| Formula | Case | Functional | Reacting Mo-S distance at the transition state [Å] | Reacting Mo-C distance at the transition state [Å] |
|---|---|---|---|---|
| bare TiN(100) | reaction [C6H5S]* + Mo(CO)6 → [C6H5S]Mo(CO)5* + CO at a full inhibitor layer of benzenethiol (bound by PhSH → C6H5S* + ½ H2; 2.8 per nm²), less one molecule per cell,, 1.78 nm² cell | r2SCAN+rVV10 | 3.22 | 2.78 |